Computed values

InTa35TiSi17C18(10-11) slab (P3m1, #156) by r²SCAN -> surface energy 2.3 J/m2
Zr6Sc6Sr2BaSb6S3 (Immm, #71) by GGA-PBEsol -> E_surf for the lowest-energy termination of the most easily formed face 0.46 J/m2, work function of the most stable termination of the lowest-energy surface 1.56 eV
Y2SrF8 (C2/m, #12) by r²SCAN0, of the electrons alone, at long wavelengths -> refraction index 1.509, Δn 0.029
AlCu4Sr (Cmmm, #65) by r²SCAN -> formation enthalpy -0.1 eV/atom
InNbCo2 (Fm-3m, #225), elements: metals by r²SCAN -> minimum site-exchange energy of two unlike atoms 1.39 eV
Ba6Ti4O15 (Pmma, #51) by r²SCAN+rVV10 -> density 6.02 g/cm³, cohesive energy (E_coh) 6.31 eV/atom
Sc4Ca3O9 (Amm2, #38) by r²SCAN -> formation enthalpy -3.6 eV/atom
AuLuO2 (R-3m, #166) by r²SCAN -> formation enthalpy -2.4 eV/atom
Ta4BeSi3As4 (Pm) by r²SCAN -> density 9.83 g/cm³, energy above the convex hull of competing phases 107 meV atom⁻¹, cohesive energy (E_coh) 5.49 eV/atom, N(EF) 0.23 per eV per atom
SrGe2B2O8 (Pnma, #62) by r²SCAN -> rigidity modulus 53 GPa, elastic modulus 133 GPa
beta-TaLi3O4 by r²SCAN -> minimum site-exchange energy of two unlike atoms 1.70 eV
KSr5Mn6O18 (P63/mcm) by r²SCAN -> density 5.21 g/cm³, energy above the convex hull of competing phases 31 meV atom⁻¹, cohesive energy (E_coh) 5.15 eV/atom, N(EF) 0.44 per eV per atom
L12 HfAl3 (Pm-3m), (221) surface by r²SCAN -> work function Φ 4.2 eV
Ni2Tb2O7 (Fd-3m, #227) by r²SCAN (remark: 4f moments left out) -> total magnetic moment per atom 0.0 μB/atom
delafossite YCuO2 (R-3m) by an optimally tuned hybrid (PBE-based) -> tuned fraction of short-range exact exchange 27.8 %, spread of the Wannier function used for tuning 1.20 Å²
LiSc8N4H7F20 (P1, #1) by r²SCAN -> cell volume per atom 12 Å³ per atom
Re4W3Zr5Si6 (Amm2, #38) by r²SCAN -> rigidity modulus 137 GPa, elastic modulus 342 GPa
Al2ZnCu3Si5AsP12 (I-4, #82) by r²SCAN -> formation enthalpy -0.3 eV/atom
AlTi6O3 (I4mm) by r²SCAN -> total magnetic moment per atom 0.0 μB/atom
CoMn2Ti3(PO4)6 (R3) by r²SCAN+U -> rigidity modulus 58 GPa, elastic modulus 151 GPa
Al4GaSc5ZnO16 (C2/m, #12) by r²SCAN -> area-weighted mean surface energy from the Wulff construction 0.73 J/m2, fraction of the Wulff shape covered by the predominant {hkl} family 61 %, flatness of the minimum-surface-energy crystal shape 2.77, equilibrium crystal shape (ECS) elongation 1.06, sphericity Ψ of the equilibrium particle shape 0.72, ΔEf (5 nm particle) -3.232 eV/atom
ZnMg4Ca (P-6m2, #187) by revTPSS -> cell volume per atom 24 Å³ per atom
BaPdAs (P63/mmc), (10-12) surface by r²SCAN -> work function Φ 3.4 eV
Al2MgGeP4 (Pmn2_1, #31) by r²SCAN -> total magnetic moment per atom 0.0 μB/atom